Simulation summary

When interstitial vanadium (V, which isn't a vacancy) in zinc-blende SiGe (F-43m) (an ordered alloy, charge +2, spin 3/2, about Td symmetry, nucleus: V with 4 Si at 2.51 Å and 6 Ge at 2.81 to 2.82 Å, part of the defect and with the most spin) is calculated with r2SCAN on HSE06 geometries (remark: not checked against measurements), the C_Q(⁵¹V) is 0.00 MHz. We ran PBEsol on HSE06 geometries on vanadium on the Si site in beta-SiC (3C polytype, charge 0, spin 1/2, about D2d symmetry, nucleus: V with 4 C at 1.96 Å, part of the defect and with the most spin) (remark: not checked against measurements; not a gapped ground state in this method) and found that its C_Q(⁵¹V) is -4.04 MHz.